First-principles data

| compound | symmetry | case | functional | remark | result | observed |
|---|---|---|---|---|---|---|
| MnNi2P | Cmcm | - | r2SCAN+rVV10 | - | theoretical density 7.24 g/cc; E_hull (compound itself excluded from the hull) 77 meV/atom; cohesion energy 4.69 eV per atom; N(EF) 0.50 per eV per atom | - |
| Si | P6_122 | gap: HSE06, wavelength: 589, thickness: 500 | an independent-particle absorption spectrum (r2SCAN, shifted to HSE06's gap) | - | computed absorption onset relative to the band gap 0.68 eV; spread of the absorption onset energy E_onset between polarisations 0.06 eV; absorption coefficient at 589 nm 0.00 per μm; maximum theoretical power conversion efficiency (PCE) of a solar absorber layer 500 nm thick 6.3 %; RI at 589 nm 3.54; refractive-index anisotropy at 589 nm 0.031 | Si (Fd-3m): refractive index = 3.48 (at 1550 nm) |
| Cl2 Cu5 Fe3 O6 | I-43m | - | r²SCAN | - | max. atomic moment 3.51 μ_B; magnetisation μ0M 0.00 T; lowest energy among non-FM spin configurations, referenced to FM -263 meV per magnetic atom | - |
| Cu1 Sn1 U1 | P6_3mc | - | r²SCAN | - | max. atomic moment 2.60 μ_B; magnetisation μ0M 0.00 T; magnitude of the spin polarisation of the Fermi-level density of states 0.0 %; lowest energy among non-FM spin configurations, referenced to FM -16 meV per magnetic atom | - |
| Sr2FeO4 | I4/mmm | - | r2SCAN+rVV10 | the magnetic order is undecided | magnetic moment per atom 0.5 μB per atom | - |
| Ac1 Ni2 Sn2 | P2_1/m | - | r²SCAN | - | shear modulus μ 30 GPa; modulus of elasticity 82 GPa | - |
| B4 Cr1 Tb1 | Cmmm | - | GGA-PBE | 4f moments left out | max. atomic moment 0.97 μ_B; magnetisation μ0M 0.00 T; magnitude of the spin polarisation of the Fermi-level density of states 0.0 %; lowest energy among non-FM spin configurations, referenced to FM -47 meV per magnetic atom | - |
| Cs3Co3FeO8 | P2 | - | r2SCAN+U | - | magnetic moment per atom 0.0 μB per atom | - |
| La2 Mn2 N1 Si2 | P4_2/nmc | - | r²SCAN | - | formation enthalpy -0.7 eV per atom | - |
| Li3Si | Cmmm | - | GGA-PBE | - | magnetic moment per atom 0.0 μB per atom | - |
| Al1 Gd2 Ni2 | Immm | - | r²SCAN | - | formation enthalpy -0.5 eV per atom | - |
| Fe1 Li3 N2 | Ibam | - | GGA-PBEsol | - | formation enthalpy -0.5 eV per atom | - |